According to r2SCAN+rVV10, rutile-type TiO2 with 2 Te substituted for Ti per 8 formula units (single stress-free SQS cell, Cm) (remark: not checked against measurements) has a mean bond length of Ti of 1.957 Å, a shortest bond of Ti of 1.782 Å, an effective coordination number of Ti of 5.6, a largest displacement of Ti from its ideal site of 0.24 Å, a mean bond length of Te of 2.037 Å and a shortest bond of Te of 1.908 Å.
At the r2SCAN+rVV10 level, TiO2:Y (rutile, 2 Y_Ti + 1 V_O in 16 f.u.) (relaxed to zero stress, lowest-energy configuration sampled, SG P1) (remark: not checked against measurements; the rutile cell is partly reconstructed; the rutile cell can't hold a distortion that may lower it) shows a mean bond length of Ti of 1.930 Å, a shortest bond of Ti of 1.760 Å, an effective coordination number of Ti of 5.3, a largest displacement of Ti from its ideal site of 0.48 Å, a mean bond length of Y of 2.231 Å and a shortest bond of Y of 2.162 Å.
At the r2SCAN+rVV10 level, α-PbO2-type TiO2 with 2 La for Ti and 2 F for O in 8 formula units (lowest arrangement found, stress-free, space group P-1) (remark: not checked against measurements; the α-PbO2-type cell is partly reconstructed; the α-PbO2-type cell's phonons weren't tested) shows a mean bond length of Ti of 1.929 Å, an effective coordination number of Ti of 5.2, a mean bond length of La of 2.455 Å and an effective coordination number of La of 7.5.
At the r2SCAN+rVV10 level, a (001) superlattice of rutile TiO2 and GeO2 (2 and 1 cation planes in turn, stress-free, space group P21/c) (remark: not checked against measurements) shows a mean bond length of Ti of 1.954 Å, a shortest bond of Ti of 1.929 Å, an effective coordination number of Ti of 6, a largest displacement of Ti from its ideal site of 0.03 Å, a mean bond length of Ge of 1.894 Å and a shortest bond of Ge of 1.882 Å.
At the r2SCAN+rVV10 level, rutile TiO2 ((001) film strained 25% of the way to the lattice of RhO2, space group P42/mnm) (remark: not checked against measurements) shows a mean bond length of Ti of 1.950 Å, a shortest bond of Ti of 1.946 Å, an effective coordination number of Ti of 6, a largest displacement of Ti from its ideal site of 0.00 Å and a largest displacement of O from its ideal site of 0.01 Å.
At the r2SCAN+rVV10 level, anatase TiO2 with 4 In for Ti and 2 O vacancies in 8 formula units (lowest arrangement found, stress-free, space group C2/m) (remark: not checked against measurements; the anatase cell is partly reconstructed) shows a mean bond length of Ti of 1.835 Å, an effective coordination number of Ti of 4.1, a mean bond length of In of 2.170 Å and an effective coordination number of In of 5.9.
According to r2SCAN+rVV10, anatase TiO2 with 1 Mg for Ti and 1 O vacancy in 16 formula units (lowest arrangement found, stress-free, space group Pm) (remark: not checked against measurements) has a mean bond length of Ti of 1.931 Å, a shortest bond of Ti of 1.794 Å, an effective coordination number of Ti of 5.7, a largest displacement of Ti from its ideal site of 0.22 Å, a mean bond length of Mg of 2.028 Å and a shortest bond of Mg of 1.963 Å.
According to r2SCAN+rVV10, substitutionally doped TiO2 (α-PbO2 prototype, 16 formula units) with Y occupying 1 of the Ti sites and F occupying 1 of the O sites (relaxed to zero stress, lowest-energy configuration sampled, SG P1) (remark: not checked against measurements; the α-PbO2-type cell's phonons weren't tested) has a mean bond length of Ti of 1.939 Å, an effective coordination number of Ti of 5.4, a mean bond length of Y of 2.185 Å and an effective coordination number of Y of 5.9.
According to r2SCAN+rVV10, rutile-type TiO2 with 1 Zr substituted for Ti per 8 formula units ((110) film coherently strained to IrO2, space group P1) (remark: not checked against measurements; for one orientation of the dopants) has a mean bond length of Ti of 1.953 Å, a shortest bond of Ti of 1.855 Å, an effective coordination number of Ti of 5.6, a largest displacement of Ti from its ideal site of 0.21 Å, a mean bond length of Zr of 2.068 Å and a shortest bond of Zr of 2.006 Å.
At the r2SCAN+rVV10 level, In-substituted rutile TiO2 with interstitial hydrogen (8-f.u. supercell, 2 In_Ti, 2 H_i) (lowest arrangement found, stress-free, space group Ima2) (remark: not checked against measurements) shows a mean bond length of Ti of 1.936 Å, a shortest bond of Ti of 1.829 Å, an effective coordination number of Ti of 5.4, a largest displacement of Ti from its ideal site of 0.30 Å, a mean bond length of In of 2.151 Å and a shortest bond of In of 2.130 Å.
According to r2SCAN+rVV10, anatase TiO2:Hf (1 Hf_Ti per 8 f.u.) (-2% biaxially strained (101) film, Cm structure) (remark: not checked against measurements) has a mean bond length of Ti of 1.937 Å, a shortest bond of Ti of 1.868 Å, an effective coordination number of Ti of 5.9, a largest displacement of Ti from its ideal site of 0.12 Å, a mean bond length of Hf of 2.039 Å and a shortest bond of Hf of 2.003 Å.
According to r2SCAN+rVV10, anatase TiO2:Si (2 Si_Ti per 8 f.u.) (single SQS, zero stress, space group C2/m) (remark: not checked against measurements) has a mean bond length of Ti of 1.936 Å, a shortest bond of Ti of 1.905 Å, an effective coordination number of Ti of 5.9, a largest displacement of Ti from its ideal site of 0.08 Å, a mean bond length of Si of 1.799 Å and a shortest bond of Si of 1.791 Å.
At the r2SCAN+rVV10 level, rutile TiO2 ((111) film strained 25% of the way to the lattice of IrO2, space group C2/m) (remark: not checked against measurements; its symmetry isn't settled) shows a mean bond length of Ti of 1.953 Å, a shortest bond of Ti of 1.914 Å, an effective coordination number of Ti of 6, a largest displacement of Ti from its ideal site of 0.06 Å and a largest displacement of O from its ideal site of 0.01 Å.
At the r2SCAN+rVV10 level, anatase TiO2 with 1 Sn for Ti in 8 formula units ((001) film at -2% biaxial strain, space group P-42m) (remark: not checked against measurements; its symmetry isn't settled) shows a mean bond length of Ti of 1.934 Å, a shortest bond of Ti of 1.881 Å, an effective coordination number of Ti of 5.9, a largest displacement of Ti from its ideal site of 0.06 Å, a mean bond length of Sn of 2.020 Å and a shortest bond of Sn of 1.991 Å.
At the r2SCAN+rVV10 level, Ga-substituted rutile TiO2 with interstitial hydrogen (8-f.u. supercell, 2 Ga_Ti, 2 H_i) (relaxed to zero stress, lowest-energy configuration sampled, SG P1) (remark: not checked against measurements) shows a mean bond length of Ti of 1.941 Å, a shortest bond of Ti of 1.817 Å, an effective coordination number of Ti of 5.6, a largest displacement of Ti from its ideal site of 0.24 Å, a mean bond length of Ga of 1.977 Å and a shortest bond of Ga of 1.945 Å.
According to r2SCAN+rVV10, α-PbO2-type TiO2 with 2 Ga for Ti and 1 O vacancy in 12 formula units (lowest arrangement found, stress-free, space group P1) (remark: not checked against measurements; the α-PbO2-type cell's phonons weren't tested) has a mean bond length of Ti of 1.936 Å, an effective coordination number of Ti of 5.4, a mean bond length of Ga of 1.911 Å and an effective coordination number of Ga of 4.9.